ZnFe₄SiO₈ (space group Imm2, #44) by r²SCAN+U => magnetization M 0.0 μB per atom
InSn₂Bi (space group Pmmn, #59) by r²SCAN+rVV10 => magnetization M 0.0 μB per atom
Sr₃Sc₂P₄ (space group Pnma, #62) by r2SCAN meta-GGA => magnetization M 0.0 μB per atom
BiGa₃O₆ (space group C2/m, #12) by r²SCAN+rVV10 => magnetization M 0.0 μB per atom
VCrB₂ (space group P2₁/m, #11) by r2SCAN meta-GGA => magnetization M 0.0 μB per atom
PtAu₂ZrO₅ (space group Pnma, #62) by r2SCAN meta-GGA => magnetization M 0.0 μB per atom
YAg₃PdO₄ (space group Cmce, #64) by r2SCAN meta-GGA => magnetization M 0.0 μB per atom
RbPt₂S₃ (space group P3̄m1, #164) by HSEsol => magnetization M 0.0 μB per atom
FeScGeSe5 (space group R3m) by r²SCAN+rVV10 (remark: the magnetic order is undecided) => magnetization M 0.0 μB per atom
Sc₂Co₂In (space group P4/mbm, #127) by r2SCAN meta-GGA (remark: the magnetic order is undecided) => magnetization M 0.4 μB per atom
Gd₄O₅ (space group I4cm, #108) by r²SCAN+rVV10 => magnetization M 0.0 μB per atom
YB (space group Cmcm, #63) by r2SCAN meta-GGA (remark: the magnetic order is undecided) => magnetization M 0.1 μB per atom
GeSe (germanium monoselenide) (space group P6₃mc, #186) by optB86b-vdW => magnetization M 0.0 μB per atom
Fe₂Ru₃RhSn₂ (space group I4̄2d, #122) by r2SCAN meta-GGA => magnetization M 1.1 μB per atom
Cr2MnGe (space group Ama2) by r2SCAN meta-GGA => magnetization M 0.7 μB per atom
KBa₂SrCrTiRu₂O₁₂ (space group Cmme, #67) by r²SCAN+U => magnetization M 0.1 μB per atom